Calculated properties

r2SCAN+rVV10 gives Ca₄InO₅ (I4/m, tetragonal) a mass per unit volume of 4.25 g/cm³, an energy above the convex hull of competing phases of 124 meV atom⁻¹, a cohesive energy of 5.40 eV/atom and a density of states at the Fermi energy of 0.09 per eV per atom.